Calculated properties

We ran CCSD(T)//PBE0-D3(BJ) on the gas-phase reaction ReEt(CO)5 → ReEt(CO)4 + CO (remark: not checked against measurements) and found that its bond-breaking enthalpy at 298 K is 111.8 kJ mol⁻¹.
When the gas-phase reaction GaH2Me → GaH2 + Me is calculated with ωB97M(2)//PBE0-D3(BJ) (remark: not checked against measurements), the bond-breaking enthalpy at 298 K is 322.0 kJ mol⁻¹.